Calculated properties

hybrid DFT (HSE06) predicts that Hg₂CdTe₃ (100) (space group I4̄m2, #119) (6.9 Å film) has a computed smallest direct gap of 1.590 eV. BEEF-vdW gives AlAgPdY₃Mg₃ (space group P6̄, #174) (remark: doubtful) a density of states within about 0.4 eV of the Fermi energy of 0.757 states/eV per atom. r2SCAN+D3(BJ)+SOC gives W₃Ta (space group P4/mmm, #123) a density of states within about 0.4 eV of the Fermi energy of 0.364 states/eV per atom. DFT (LDA) gives VSe₂ (vanadium(IV) selenide) (space group R3m, #160) a magnetic moment of 0.24 Bohr magnetons per atom. rVV10 gives Cr(Sb) (site 3 of 3) in SbTe (space group P3̄m1, #164) (1 in 18) (remark: doubtful) a substitution energy E_sub of 1.85 eV. hybrid DFT (HSE06) predicts that PdAg₂PtMg₂ (space group Pm, #6) has a computed VBM–CBM gap of 0.00 eV. hybrid DFT (HSE06) gives the (010) surface of CsBr₃ (caesium tribromide) (space group Pnma, #62) (9.8 Å film) an E_surf of 0.05 J/m². DFT-PBEsol predicts that EuMoO4 (space group I41/a) has a volume per atom of 13.4 Å^3/atom. PET-OMat-S (machine-learned potential) gives Au₂RuY₃ (110) (space group P4/mmm, #123) (9.8 Å film) an E_surf of 1.05 J/m². DFT (LDA) gives a (10-10) film of ScZr2N3 (about 11 Å thick ({211} on the underlying cubic axes), with C for the outermost N) a density of states within about 0.2 eV of the Fermi energy of 0.495 states/eV per atom. DFT-PBEsol predicts that Mo₃WNb (110) (space group I4mm, #107) (8.9 Å film) has an E_surf of 3.09 J/m². DFT-PBEsol gives Y3CuZn2 (space group P4/mmm) a wavenumber of the lowest-lying optical phonon at the Brillouin zone centre (negative if imaginary) of 74.44 cm-1.